Calculated properties

crystal; space group; system; theory; remark; surface energy [J m-2]
V3Se4 (0001); P6_3/m; 6.6 Å film; PET-OMat-S (machine-learned potential); -; 0.67
Sc3RhNi2; P4/mmm; (110) surface, 8.9 Å film; r²SCAN+rVV10; -; 1.73
Fe3AlSi2; P4/mmm; (110) surface, 3.9 Å film; HSE12s; doubtful: it includes the strain energy of another functional's geometry; -0.20
Y3ScAl4; P4/mmm; (110) surface, 12.4 Å film; AM05; doubtful: it includes the strain energy of another functional's geometry; 1.34